The (010) face of Sr₂AgAl in P2₁/m (film thickness 9.3 Å) was studied in DFT (PBEsol), where its work function equals 2.87 eV.
Within rev-vdW-DF2, the (001) face of Ca₄PdIn in C2/c (film thickness 11.2 Å) is found to have a work function of 2.80 eV.
A (001) film of ThC (roughly 8 Å in thickness, outermost Th sites occupied by Nb) was studied in DFT (PBEsol), where its work function equals 4.35 eV.
The (100) face of PuOs₂Si₂ in I4/mmm (film thickness 6.1 Å) was studied in DFT (PBEsol), where its work function equals 4.39 eV.
Within HISS, a (100) film of HfTiV₂O₈ (slab thickness of about 10 Å, indexed in the ordered cell, O atoms nearest the surface replaced with Se) (remark: doubtful: this k-mesh is coarse for a metal) is found to have a work function of 6.48 eV.
The (100) surface of Zr5NbC5 in C2/m (14.7 Å film) was studied in BLYP, where its work function equals 2.62 eV.
The (001) face of ScCr₂Te₄ in C2/m (film thickness 18.4 Å) was studied in r2SCAN meta-GGA, where its work function equals 5.08 eV.
Within DFT (PBEsol), the (111) face of Cu3Au-type PuPd₃ (film thickness 7.0 Å) is found to have a work function of 4.19 eV.
The (100) surface of Ra2PdO3 in Immm (7.9 Å film) was studied in DFT (PBEsol), where its work function equals 1.96 eV.
The (112̄0) face of TaW₃N₄ in P6̄m2 (film thickness 7.2 Å) was studied in vdW-DF3-opt2, where its work function equals 4.73 eV.
A sheet of NiTa₂Se₆ was studied in MS0, where its work function equals 5.19 eV.
A (001) film of AuSn₄ (roughly 10 Å in thickness, outermost Sn sites occupied by In) was studied in DFT (PBEsol), where its work function equals 3.92 eV.
Within DFT-LDA, the (001) surface of MgZn2 in C2/c (7.2 Å film) is found to have a work function of 4.06 eV.
Within HSE06 hybrid DFT, the (100) surface of Ta4WC5 in C2/m (9.0 Å film) is found to have a work function of 4.12 eV.
Within r2SCAN meta-GGA, the (101̄1) face of Fe₇Pt₆ in R3̄m (film thickness 4.1 Å) is found to have a work function of 4.79 eV.
The (100) face of PbFCl-type CeOCl in P4/nmm (film thickness 4.0 Å) was studied in DFT (PBEsol), where its work function equals 3.21 eV.
Within r2SCAN meta-GGA, the (112̄0) face of Hf₂N in P3̄m1 (film thickness 14.4 Å) is found to have a work function of 3.14 eV.
The (100) face of Ti₂VGe₂ in P4/mbm (film thickness 13.1 Å) was studied in r2SCAN+D3(BJ)-ATM, where its work function equals 4.01 eV.
Within HSE12, the (0001) face of Ru₄Rh₃ in P6₃/m (film thickness 6.4 Å) is found to have a work function of 5.05 eV.
Within r2SCAN+rVV10, the (112̄0) face of IrRh₂CoAl₄ in R3̄m (film thickness 8.3 Å) is found to have a work function of 5.10 eV.
The (100) face of Hf₂RuGe₂ in P4/mbm (film thickness 9.6 Å) was studied in HSE06 hybrid DFT, where its work function equals 4.16 eV.
The (010) face of CaMg₅Sn₆ in C2/m (film thickness 21.5 Å) was studied in HSE06 hybrid DFT, where its work function equals 3.82 eV.
Within r2SCAN meta-GGA, the (100) surface of V5Sn in Cmmm (4.3 Å film) is found to have a work function of 4.71 eV.
The (100) face of Ta₂Sn in I4/mmm (film thickness 8.8 Å) was studied in r2SCAN meta-GGA, where its work function equals 4.02 eV.